DFT results

Within PBEsol on rescaled r²SCAN geometries, a pair of substitutional magnesium (replacing copper) and interstitial nitrogen atoms in Cu in #225 (supercell, N_sites = 108) (remark: not checked against measurements; only an order of magnitude, with no vibrational entropy) is found to have a log10 of the equilibrium pairing constant (the pairs' concentration over the product of the lone atoms', all per host atom, in dilute solution at 100 °C) of 5.4 and a log10 of the equilibrium pairing constant (the pairs' concentration over the product of the lone atoms', all per host atom, in dilute solution at 400 °C) of 3.3.
A pair of oxygen atoms substituting for iridium in off-center positions in Ir in #225 (supercell, N_sites = 108) was studied in PBEsol on rescaled r²SCAN geometries (remark: not checked against measurements; may include binding to the vacancy beside O; the two sharing one site, which wasn't tried, may be lower; the interaction reaches far, so further shells and periodic images may matter; only an order of magnitude, with no vibrational entropy), where its log10 of the equilibrium pairing constant (the pairs' concentration over the product of the lone atoms', all per host atom, in dilute solution at 100 °C) equals 10.1 and its log10 of the equilibrium pairing constant (the pairs' concentration over the product of the lone atoms', all per host atom, in dilute solution at 400 °C) equals 5.6.
Within PBEsol on rescaled r²SCAN geometries, the interstitial-interstitial B–N complex in Al in #225 (supercell, N_sites = 108) (remark: not checked against measurements; takes r2SCAN's k-mesh correction, which is too large for this functional; only an order of magnitude, with no vibrational entropy) is found to have a log10 of the equilibrium pairing constant (the pairs' concentration over the product of the lone atoms', all per host atom, in dilute solution at 100 °C) of 3.9 and a log10 of the equilibrium pairing constant (the pairs' concentration over the product of the lone atoms', all per host atom, in dilute solution at 400 °C) of 2.7.
Within PBEsol on rescaled r²SCAN geometries, a pair of substitutional molybdenum (replacing aluminum) and interstitial oxygen atoms in CuAl2 in #140 (θ-phase supercell with 96 lattice sites) (remark: not checked against measurements; the interaction reaches far, so further shells and periodic images may matter; only an order of magnitude, with no vibrational entropy) is found to have a log10 of the equilibrium pairing constant (the pairs' concentration over the product of the lone atoms', all per host atom, in dilute solution at 100 °C) of 3.4 and a log10 of the equilibrium pairing constant (the pairs' concentration over the product of the lone atoms', all per host atom, in dilute solution at 400 °C) of 2.2.